| compound | symmetry | functional | result |
|---|---|---|---|
| Ag₂GaSe₃ | Cc, No. 9 | r2SCAN+rVV10 | states at the Fermi level per eV per atom of its element (Ag 4d) 0.40; states at the Fermi level per eV per atom of its element (Ga 4s) 0.008; states at the Fermi level per eV per atom of its element (Ga 4p) 0.040; states at the Fermi level per eV per atom of its element (Se 4p) 0.83 |
| La₃Co₂(CN)₂N | I4/mmm, No. 139 | DFT-r2SCAN | states at the Fermi level per eV per atom of its element (La 5d) 0.26; states at the Fermi level per eV per atom of its element (La 4f) 0.044; states at the Fermi level per eV per atom of its element (Co 3d) 0.56; states at the Fermi level per eV per atom of its element (C 2p) 0.13; states at the Fermi level per eV per atom of its element (N 2p) 0.062 |
| YbRu3B2 | P6/mmm | DFT-r2SCAN | states at the Fermi level per eV per atom of its element (Yb 5d) 0.21; states at the Fermi level per eV per atom of its element (Yb 4f) 1.87; states at the Fermi level per eV per atom of its element (Ru 4d) 1.13; states at the Fermi level per eV per atom of its element (B 2p) 0.13 |
| SrIrPdGaSn | P4/nmm, No. 129 | DFT-r2SCAN | states at the Fermi level per eV per atom of its element (Sr 4d) 0.44; states at the Fermi level per eV per atom of its element (Ir 5d) 0.31; states at the Fermi level per eV per atom of its element (Pd 4d) 0.29; states at the Fermi level per eV per atom of its element (Ga 4s) 0.050; states at the Fermi level per eV per atom of its element (Ga 4p) 0.85; states at the Fermi level per eV per atom of its element (Sn 5s) 0.061 |